r²SCAN predicts that Nb3IrPt2 in P4/mmm has a theoretical VBM–CBM gap of 0.00 eV.

HSE predicts that Pb6Te3SeS2 in Pmmm, no. 47 has a cell volume per atom of 31.1 Å³/atom.

PBE0 gives Ca3MgF8 in Immm a Debye temperature from elastic constants of 419.1 K.

r²SCAN gives BaZrO3(10-10) in R-3c, no. 167 (film thickness 6.8 Å) an electron affinity (EA) of 1.26 eV.

GGA-PBEsol gives Zr6CO2(10-10) in P-31m, no. 162 (film thickness 9.7 Å) a surface energy γ of 1.75 J/m2.

mBEEF predicts that a (100)-oriented film of Ta6Nb (roughly 10 Å in thickness, a {210} face of the cubic parent, outermost tantalum substituted with hafnium) has a density of states N(E) averaged over approximately EF ± 0.2 eV of 1.354 states/eV per atom.

GGA-PBEsol gives rocksalt YSb a bulk modulus K of 66 GPa. In experiments on it, the bulk modulus is 58 GPa.

GGA-PBEsol predicts that SrZnAsF(100) in P4/nmm, no. 129 (film thickness 6.1 Å) has an E_vac − E_VBM of 3.52 eV.

HSE12s predicts that Ga substituting for Fe (next to 8 Fe) in Fe3Al in Fm-3m (16.7% Ga) (remark: doubtful: the cells may differ in a second way, such as a distortion that only some of them made, so their differences needn't come from the stated change) has a density of states N(E) averaged over approximately EF ± 0.4 eV of 0.243 states/eV per atom, a degree of spin polarisation around EF of -24.51 %, a total spin moment ms of the cell of 13.98 μB and a max. atomic spin moment ms of 3.188 μB.

TASK gives CaGa2SiN4(100) in I-42m, no. 121 (film thickness 9.8 Å) an electron affinity (EA) of 3.66 eV.

vdW-DF-C09 gives neutral hydrogen at an interstitial site (H_i) in Nb2IrRh in P4/mmm, no. 123 (vs. pure elements, 32 atoms/cell) (remark: doubtful: it includes the strain energy of another functional's geometry) a formation energy E_f of -0.18 eV.

r²SCAN gives selenium substituting for oxygen (Se_O) in Ra2YOsO6 in Fm-3m, no. 225 (1-in-18 replacement) (remark: not the ground state) an avg. dopant–NN distance of 2.387 Å and a ΔV_atom/V_atom of 5.411 %.